{"formula": "SiGe:Se (F-43m, [Se] = 1.5×10²¹ cm⁻³, 6.25% of the Si sublattice)", "case": "ordered alloy, periodic array of neutral dopants, at the undoped r2SCAN lattice, site symmetry -43m", "xc": "r²SCAN", "remark": "not checked against measurements", "mean nearest-neighbor distance of Se [Å]": 2.603, "displacement of Se from the lattice site [Å]": 0.00, "mean nearest-neighbor distance of the replaced atom in the undoped host [Å]": 2.402, "mean linear lattice strain if the cell were freed [%]": 0.405, "linear lattice strain per dopant density [Å³]": 2.77, "calculated change in the band gap from the dopants' lattice strain alone [eV]": 0.019}
{"formula": "3C polytype of SiC (F-43m) with selenium substituting for 3.12% of the silicon at a dopant density of 1.5×10²¹ cm⁻³", "case": "periodic array of neutral dopants, at the undoped r2SCAN lattice, site symmetry -43m", "xc": "r²SCAN", "remark": "not checked against measurements; another form is close in energy, and other methods may prefer it", "mean nearest-neighbor distance of Se [Å]": 1.963, "displacement of Se from the lattice site [Å]": 0.00, "mean nearest-neighbor distance of the replaced atom in the undoped host [Å]": 1.887, "mean linear lattice strain if the cell were freed [%]": 0.156, "linear lattice strain per dopant density [Å³]": 1.03, "calculated change in the band gap from the dopants' lattice strain alone [eV]": 0.003}